DFT results

With r2SCAN+rVV10, we obtain for the antipolar Pbca phase of ZrO2 with La and Ta substituted on 3.12% and 3.12% of the cation sites, respectively (zero stress, one Zr30LaTaO64 special quasirandom structure (SQS)) (remark: not checked against measurements) a short lattice constant of the pseudocubic cell of 5.049 Å, an intermediate edge length of the pseudocubic cell of 5.098 Å and a long-axis lattice parameter of the pseudocubic cell of 5.269 Å.